- Sn2SiGe3 (I-4m2), neutral Ge-on-Sn antisite, 30-atom cell: r2SCAN density of states N(E) averaged over approximately E<sub>F</sub> ± 0.4 eV 0.035 states/eV per atom
- Ca<sub>2</sub>Ga<sub>5</sub>Al<sub>3</sub> (P-4m2, no. 115), neutral Ca vacancy defect, 30-atom host supercell: PBEsol density of states N(E) averaged over approximately E<sub>F</sub> ± 0.4 eV 0.283 states/eV per atom
- Au9Sn (C2/m): HSE06 (remark: doubtful: it includes the strain energy of another functional's geometry) E<sub>f</sub> -0.01 eV atom⁻¹
- Cs<sub>2</sub>NaTiCl<sub>6</sub> (Fm-3m, no. 225), (110) surface, 14.6 Å thick layer: HSE06 computed band gap 2.25 eV